DFT results

In the lab, AgGaS2 (I-42d) shows a Poisson's ratio of 0.37. According to PET-OMat-S (machine-learned potential), AgGaS2 [R-3m] has an elastic constant C44 of 6.69 GPa and a Poisson's ratio (Hill average) of 0.359.
According to MACE-MPA-0 (machine-learned potential), MoPt2Al4 [R-3m] (on the lattice of CrPt2Al4) has an elastic constant C44 of 85.36 GPa, a Poisson's ratio (Hill average) of 0.301, a longitudinal speed of sound in a polycrystal of 5.757 km/s, a transverse speed of sound in a polycrystal of 3.070 km/s and an elastic Debye temperature of 409.9 K.
At the Stillinger-Weber (force field) level, HgZnSeTe [R3m] shows an elastic constant C44 of 20.18 GPa, a Poisson's ratio (Hill average) of 0.328, a longitudinal speed of sound in a polycrystal of 3.413 km/s, a transverse speed of sound in a polycrystal of 1.726 km/s and an elastic Debye temperature of 189.2 K.
According to PET-OMat-S (machine-learned potential), Ti4MnCu [P4/mmm] has an elastic constant C44 of 32.07 GPa, a Poisson's ratio (Hill average) of 0.367, a longitudinal speed of sound in a polycrystal of 5.550 km/s, a transverse speed of sound in a polycrystal of 2.545 km/s and an elastic Debye temperature of 346.5 K.
According to r2SCAN meta-GGA, TiFe4In [F-43m] (remark: doubtful) has an elastic constant C44 of 93.66 GPa, a largest spin moment on one atom of 2.493 μB, an orbital moment of the most magnetic element of 0.042 μB, a Poisson's ratio (Hill average) of 0.229, a longitudinal speed of sound in a polycrystal of 5.436 km/s and a transverse speed of sound in a polycrystal of 3.222 km/s.
At the MACE-MPA-0 (machine-learned potential) level, Rb5AgO2Te [P4/mmm] shows an elastic constant C44 of 5.76 GPa, a Poisson's ratio (Hill average) of 0.307, a longitudinal speed of sound in a polycrystal of 2.928 km/s, a transverse speed of sound in a polycrystal of 1.545 km/s and an elastic Debye temperature of 157.5 K.
According to PET-OMat-S (machine-learned potential), CsNbCl3 [P63/mmc] has an elastic constant C44 of 13.19 GPa, a Poisson's ratio (Hill average) of 0.176, a longitudinal speed of sound in a polycrystal of 2.956 km/s, a transverse speed of sound in a polycrystal of 1.853 km/s and an elastic Debye temperature of 196.6 K.
At the PET-OMAD-S (machine-learned potential) level, Mg3Zn4Si2 [P-62m] shows an elastic constant C44 of 23.23 GPa, a Poisson's ratio (Hill average) of 0.344, a longitudinal speed of sound in a polycrystal of 4.895 km/s, a transverse speed of sound in a polycrystal of 2.387 km/s and an elastic Debye temperature of 313.9 K.
According to MACE-MPA-0 (machine-learned potential), Mo2CrRhN [P4/mmm] has an elastic constant C44 of 88.95 GPa, a Poisson's ratio (Hill average) of 0.336, a longitudinal speed of sound in a polycrystal of 6.380 km/s, a transverse speed of sound in a polycrystal of 3.175 km/s and an elastic Debye temperature of 452.6 K.
According to PET-OMat-S (machine-learned potential), Cd2Mg4S5Se [P3m1] has an elastic constant C44 of 15.90 GPa, a Poisson's ratio (Hill average) of 0.347, a longitudinal speed of sound in a polycrystal of 4.893 km/s, a transverse speed of sound in a polycrystal of 2.371 km/s and an elastic Debye temperature of 272.4 K.
At the SevenNet-l3i5 (machine-learned potential) level, CoNi2Ge [P4/mmm] shows an elastic constant C44 of 99.35 GPa, a Poisson's ratio (Hill average) of 0.331, a longitudinal speed of sound in a polycrystal of 5.644 km/s, a transverse speed of sound in a polycrystal of 2.838 km/s and an elastic Debye temperature of 422.2 K.
According to SevenNet-0 (machine-learned potential), Mg2CdZn2S5 [I-4m2] has an elastic constant C44 of 30.98 GPa, a Poisson's ratio (Hill average) of 0.330, a longitudinal speed of sound in a polycrystal of 5.194 km/s, a transverse speed of sound in a polycrystal of 2.616 km/s and an elastic Debye temperature of 309.4 K.
According to rigid-ion Morse (force field), K2NiF4-type Ca2SiO4 [I4/mmm] has an elastic constant C44 of 80.45 GPa, a Poisson's ratio (Hill average) of 0.305, a longitudinal speed of sound in a polycrystal of 8.693 km/s, a transverse speed of sound in a polycrystal of 4.605 km/s and an elastic Debye temperature of 689.0 K.
According to Stillinger-Weber (force field), Cd3Hg3Se5Te [P3m1] has an elastic constant C44 of 20.54 GPa, a Poisson's ratio (Hill average) of 0.305, a longitudinal speed of sound in a polycrystal of 3.365 km/s, a transverse speed of sound in a polycrystal of 1.783 km/s and an elastic Debye temperature of 193.6 K.
According to EAM (force field), Ta2Pt9Ni [P4/mmm] has an elastic constant C44 of 58.87 GPa, a Poisson's ratio (Hill average) of 0.410, a longitudinal speed of sound in a polycrystal of 3.673 km/s, a transverse speed of sound in a polycrystal of 1.433 km/s and an elastic Debye temperature of 195.3 K.
At the PET-OMat-S (machine-learned potential) level, SnB2Te4 [I422] shows an elastic constant C44 of 5.37 GPa, a Poisson's ratio (Hill average) of 0.350, a longitudinal speed of sound in a polycrystal of 3.047 km/s, a transverse speed of sound in a polycrystal of 1.462 km/s and an elastic Debye temperature of 162.4 K.
At the MACE-MPA-0 (machine-learned potential) level, Zr2AlC MAX phase [P63/mmc] shows an elastic constant C44 of 86.33 GPa, a Poisson's ratio (Hill average) of 0.243, a longitudinal speed of sound in a polycrystal of 6.751 km/s, a transverse speed of sound in a polycrystal of 3.935 km/s and an elastic Debye temperature of 502.8 K.
According to MACE-MPA-0 (machine-learned potential), Ga2GeN [P63/mmc] has an elastic constant C44 of 5.99 GPa, a Poisson's ratio (Hill average) of 0.413, a longitudinal speed of sound in a polycrystal of 3.610 km/s, a transverse speed of sound in a polycrystal of 1.391 km/s and an elastic Debye temperature of 191.2 K.
At the PET-OMat-S (machine-learned potential) level, FePt2Ga [I4/mmm] shows an elastic constant C44 of 54.00 GPa, a Poisson's ratio (Hill average) of 0.354, a longitudinal speed of sound in a polycrystal of 3.864 km/s, a transverse speed of sound in a polycrystal of 1.839 km/s and an elastic Debye temperature of 252.5 K.
At the PET-MAD-S 1.6+D3(BJ) (machine-learned potential) level, Na2PdI6 [R-3] shows an elastic constant C44 of 8.84 GPa and a Poisson's ratio (Hill average) of 0.303.
At the MACE-MPA-0 (machine-learned potential) level, La4Pb2O [I4/mmm] shows an elastic constant C44 of 15.20 GPa, a Poisson's ratio (Hill average) of 0.300, a longitudinal speed of sound in a polycrystal of 3.156 km/s, a transverse speed of sound in a polycrystal of 1.687 km/s and an elastic Debye temperature of 179.9 K.
At the SevenNet-l3i5 (machine-learned potential) level, Sc3SnC2 [P63/mmc] shows an elastic constant C44 of 61.14 GPa, a Poisson's ratio (Hill average) of 0.244, a longitudinal speed of sound in a polycrystal of 6.098 km/s, a transverse speed of sound in a polycrystal of 3.546 km/s and an elastic Debye temperature of 458.6 K.
According to SevenNet-0 (machine-learned potential), Co4Ru5 [I4/mmm] has an elastic constant C44 of 31.42 GPa, a Poisson's ratio (Hill average) of 0.455, a longitudinal speed of sound in a polycrystal of 4.831 km/s, a transverse speed of sound in a polycrystal of 1.387 km/s and an elastic Debye temperature of 202.4 K.
At the PET-OMat-S (machine-learned potential) level, Sc2Ni4AlSi3 [P-4m2] shows an elastic constant C44 of 65.33 GPa, a Poisson's ratio (Hill average) of 0.335, a longitudinal speed of sound in a polycrystal of 6.367 km/s, a transverse speed of sound in a polycrystal of 3.174 km/s and an elastic Debye temperature of 438.5 K.